Calculated properties

formula	symmetry	system	method	d_min(Hf–As), q = 0 [Å]	hafnium displacement from the lattice site in the 0 charge state [Å]
InAl3As4	P-43m	Hf on Al's site, an ordered alloy	DFT-r2SCAN	2.59	0.01